Within HSE06 hybrid DFT, TlCdRhI6 (No. 149) is found to have a density of 5.405 g/cm³, a mean distance to the nearest neighbour of 2.809 Å, a lattice constant a of 7.399 Å, a lattice constant c of 7.654 Å and a mean distance from the I site to its 2 nearest neighbours of 2.833 Å. Cr8Al3B (No. 89) was studied in DFT (PBEsol), where its volume equals 11.8 Å³ per atom. Within HSE06 hybrid DFT, AlInSb2 (No. 115) (remark: doubtful: it includes the strain energy of another functional's geometry) is found to have an energy of mixing from InSb and AlSb in the F-43m structure of 7.762 meV/atom. Ag2CuIn (No. 216) was studied in PET-MAD-S 1.6 (machine-learned potential), where its lowest optical phonon at the zone centre (negative if imaginary) equals 99.59 cm⁻¹. Rb2CaMgF6 (Fm-3m) (at 4.5 GPa) was studied in HSE06 hybrid DFT, where its volume equals 14.6 Å³ per atom. AlLa2 (No. 123) (in the MgLa2 lattice) was studied in r2SCAN meta-GGA, where its resistivity times mean free path, ρλ (along c) equals 31.21 10⁻¹⁶ Ω m². MgTaRh2 (No. 123) was studied in PET-OMAD-S (machine-learned potential), where its volume equals 15.3 Å³ per atom. Within PET-MAD-S 1.6 (machine-learned potential), magnesium boron nitride (No. 123) ((001)-plane biaxial strain: -2%) is found to have an energy relative to the unstrained cell of 8.173 meV/atom and a mean in-plane stress, positive in tension of -6.393 GPa. strontium orthosilicate (No. 70) was studied in DFT (PBEsol), where its shear modulus (Hill average) equals 30.78 GPa, its Young's modulus (Hill average) equals 82.99 GPa, its highest zone-centre vibration of the computed cell equals 881.3 cm⁻¹, its Poisson's ratio (Hill average) equals 0.348, its longitudinal speed of sound in a polycrystal equals 5.570 km/s and its transverse speed of sound in a polycrystal equals 2.690 km/s. ScCo2Sn (Fm-3m) (at 20 GPa) was studied in HISS, where its theoretical band gap equals 0.00 eV. Within DFT (PBEsol), FrLaS2 (No. 194) (in the FrLuS2 lattice) is found to have a static dielectric constant of 12.3. Within r2SCAN meta-GGA, Zr2InN (No. 166) is found to have a lowest optical phonon at the zone centre (negative if imaginary) of 89.34 cm⁻¹, a resistivity from phonons at 300 K (in the basal plane) of 29.33 μΩ cm, a resistivity from phonons at 300 K (along c) of 34.15 μΩ cm, an electron-phonon coupling constant λ of 0.445 and an electrons' mean free path at 300 K of 6.576 nm.